First-principles data

[GGA-PBEsol] hexagonal Na2TlBC2 (P-6m2): density = 5.166 g/cm³, lattice constant c = 8.819 Å
[PBE+D3(BJ)] trigonal titanium tin selenide (TiSn2Se6) (P-3m1): density = 5.860 g/cm³, mean distance to the nearest neighbour = 2.666 Å, lattice constant a = 3.736 Å, lattice constant c = 17.80 Å, mean distance from the Ti site to its 6 nearest neighbours = 2.598 Å
[r²SCAN] MnSeO4 (Cmcm), spins alternating (001) planes: density = 4.183 g/cm³, mean distance to the nearest neighbour = 1.728 Å; vs experiment: MnSeO4 (α, NiSO4 type, Cmcm): density = 4.311 g/cm³ (X-ray density)
[rev-vdW-DF2] orthorhombic ScBN2 (Cmm2): density = 2.624 g/cm³, mean distance to the nearest neighbour = 1.602 Å, lattice constant a = 2.831 Å, lattice constant b = 6.784 Å, lattice constant c = 5.522 Å, mean distance from the Sc site to its 3 nearest neighbours = 1.980 Å
[GGA-PBE] tetragonal calcium palladium cobalt antimonide (CaPdCoSb2) (P-4m2): density = 6.724 g/cm³, mean distance to the nearest neighbour = 2.774 Å, lattice constant a = 4.474 Å, lattice constant c = 11.08 Å, mean distance from the Sb site to its 5 nearest neighbours = 2.658 Å
[GGA-PBE] monoclinic tin carbide (SnC) (Cm): density = 5.855 g/cm³, mean distance to the nearest neighbour = 1.973 Å, lattice constant a = 11.68 Å, lattice constant b = 2.812 Å, lattice constant c = 6.914 Å, β of the conventional cell = 101.6 °
[GGA-PBE] hexagonal intermetallic NiCu (P-6m2): density = 8.973 g/cm³, mean distance to the nearest neighbour = 2.505 Å, lattice constant a = 2.505 Å, lattice constant c = 4.163 Å, mean distance from the Ni site to its 12 nearest neighbours = 2.520 Å
[GGA-PBEsol] hexagonal molybdenum phosphide (MoP) (P6_3/mmc): density = 7.438 g/cm³, mean distance to the nearest neighbour = 2.476 Å, lattice constant a = 3.082 Å, lattice constant c = 6.890 Å, mean distance from the P site to its 6 nearest neighbours = 2.476 Å; vs experiment: MoP (P-6m2): density = 7.34 g/cm³
[GGA-PBEsol] Hf2Ag (I4/mmm): density = 12.97 g/cm³, mean distance to the nearest neighbour = 2.969 Å, lattice constant a = 3.174 Å, lattice constant c = 11.81 Å, mean distance from the Ag site to its 12 nearest neighbours = 3.037 Å
[GGA-PBE] Ta3VO10 (Pm): density = 6.550 g/cm³, mean distance to the nearest neighbour = 1.888 Å, lattice constant a = 3.866 Å, lattice constant b = 3.832 Å, lattice constant c = 12.90 Å, β of the conventional cell = 90.24 °
[GGA-PBEsol] orthorhombic niobium molybdenum nitride (NbMoN2) (Pmm2): density = 8.765 g/cm³, mean distance to the nearest neighbour = 2.188 Å, lattice constant a = 2.838 Å, lattice constant b = 2.891 Å, lattice constant c = 5.008 Å, mean distance from the Nb site to its 6 nearest neighbours = 2.196 Å
[r²SCAN] orthorhombic molybdenum tin selenide (MoSnSe4) (Imma): density = 5.696 g/cm³, mean distance to the nearest neighbour = 2.572 Å, lattice constant a = 6.898 Å, lattice constant b = 8.022 Å, lattice constant c = 11.18 Å, mean distance from the Mo site to its 6 nearest neighbours = 2.548 Å